{"formula": "Cu2Hg2O5", "sg": "I41/a", "xc": "r2SCAN+rVV10", "density ρ [g/cm³]": 8.69, "formation energy with respect to competing phases [meV per atom]": 137, "E_coh per atom [eV/atom]": 3.11}
{"formula": "AlLiHO", "sg": "Cm", "xc": "r2SCAN+rVV10", "formation energy from the elements [eV/atom]": -1.59}
{"formula": "tetradymite (Bi2Te2S)", "sg": "R-3m", "xc": "rev-vdW-DF2", "formation energy from the elements [eV/atom]": -0.30}
{"formula": "Sc3BiTe6", "sg": "R3m", "xc": "r2SCAN+rVV10", "calculated E_gap [eV]": 0.49}
{"formula": "Pt7NiFe8", "sg": "P4/mmm", "case": "double counting: fixed, kelvin: 600", "xc": "r2SCAN+DMFT at 600 K with a fixed double counting", "magnetic-ion contribution to the states at the poorer edge of the DMFT gap (0 if there is no gap or a wide band sets it) [%]": 0.00}
{"formula": "BaGeO2", "sg": "R-3m", "xc": "DFT (r2SCAN)", "volume [Å³ per atom]": 21.4}
{"formula": "Ni2CeBa3O9", "sg": "P63/mmc", "case": "gap: G0W0, wavelength: 589, thickness: 500", "xc": "DFT (r2SCAN)", "calculated Kane parameter Ep for the transition across the lowest direct bandgap [eV]": 0.07}
{"formula": "RuCo4La(100)", "sg": "Cmmm", "xc": "DFT (PBEsol)", "surface energy σ [J/m2]": 2.00}
{"formula": "GaInZn3N4", "sg": "P1", "xc": "DFT (r2SCAN)", "density ρ [g/cm³]": 6.13, "formation energy with respect to competing phases [meV per atom]": 34, "E_coh per atom [eV/atom]": 3.35}
{"formula": "ZrPdCa2O6", "sg": "C2/m", "xc": "DFT (r2SCAN)", "formation energy from the elements [eV/atom]": -2.59}
{"formula": "TiMg2O3", "sg": "P-3m1", "xc": "r2SCAN+U", "volume [Å³ per atom]": 9.7}
{"formula": "FeK3O2", "sg": "P41212", "xc": "DFT (r2SCAN)", "total magnetic moment per atom [μB per atom]": 0.00}
{"formula": "LaTiN2", "sg": "P4/nmm", "case": "(103) surface", "xc": "DFT (PBEsol)", "remark": "perhaps lowered by a distortion", "surface energy σ [J/m2]": 1.26}
{"formula": "RuMnNdSrO6", "sg": "P21", "xc": "r2SCAN+U", "shear modulus G [GPa]": 64, "Young modulus [GPa]": 170}
{"formula": "La3BiS3", "sg": "R3c", "case": "(02-21) surface", "xc": "r2SCAN+rVV10", "surface energy σ [J/m2]": 0.80}
{"formula": "Sn2Al2CuP5", "sg": "C2", "xc": "DFT (r2SCAN)", "calculated E_gap [eV]": 0.88}